| Crystal | System | Functional | Remark | Transition-state energy relative to the gas-phase reactant [eV] |
|---|---|---|---|---|
| reaction MoCp(CO)2(NO)* → MoCp(CO)(NO)* + CO* on Mo(110) precovered with 1.1 (Cp) per nm² | 1.75 nm² cell | rev-vdW-DF2 | this method missed its lab check on clean surfaces' barriers; the barrier may be too high, as the path starts above the reactants' lowest state | -5.48 |